Calculated properties

| Crystal | Symmetry | Method | Formation energy per atom [eV atom⁻¹] |
|---|---|---|---|
| LiPdH | P4/mmm | r2SCAN | -0.42 |